First-principles data

lanthanum zirconium sulfide (La2ZrS5) (#62); HSE06; theoretical minimum direct band gap 1.87 eV; theoretical band gap in the presence of spin-orbit coupling 1.86 eV
Ni2NbBO6 (Pnma); HSE06; theoretical minimum direct band gap 4.41 eV